RbKCa2F6 in Fm-3m, +3% uniaxial strain along [001] | PBE (remark: doubtful) | m_h* (harmonic average over directions) 3.884 mₑ
ScGe2SbSe5 in P3m1 | rVV10 | m_h* (harmonic average over directions) 0.785 mₑ
trigonal CaH12O6Br2 in P321, -1% axial strain in the [0001] direction | LAK (remark: doubtful) | m_h* (harmonic average over directions) 1.288 mₑ
HfGeSi2O8 in I-4m2 | LAK | m_h* (harmonic average over directions) 2.140 mₑ
orthorhombic HfZrTi2O8 in C222, +0.8% axial strain in the [001] direction | PBE (remark: doubtful) | m_h* (harmonic average over directions) 2.579 mₑ
tetragonal BaPbSn2O6 in P4/mmm | LAK (remark: doubtful) | m_h* (harmonic average over directions) 1.474 mₑ
CdSeMoO6, two-dimensional crystal, biaxial in-plane strain ε = -1.5% | PBEsol | m_h* (harmonic average over directions) 2.731 mₑ | energy difference ΔE with respect to the unstrained lattice 3.909 meV atom⁻¹ | avg. in-plane σ_2D (tension > 0) -2.143 N/m
orthorhombic SrPbZr2O6 in Pmm2, +0.8% (010) biaxial strain | LDA (remark: doubtful) | m_h* (harmonic average over directions) 1.843 mₑ
monoclinic TiZrO4 in P21 | GLLB-SC (remark: doubtful) | m_h* (harmonic average over directions) 2.633 mₑ
cubic Ba2TiPbO6 in Fm-3m | PBE (remark: doubtful) | m_h* (harmonic average over directions) 1.152 mₑ
orthorhombic Ba3B2As4 in P212121, +2% (010) biaxial strain | PBEsol | m_h* (harmonic average over directions) 2.212 mₑ | energy difference ΔE with respect to the unstrained lattice 3.397 meV atom⁻¹ | half-trace of the in-plane stress tensor (compression negative) 0.874 GPa
orthorhombic Ge2N2O in Cmc21, -1.2% axial strain in the [001] direction | PBE+D3 | m_h* (harmonic average over directions) 1.781 mₑ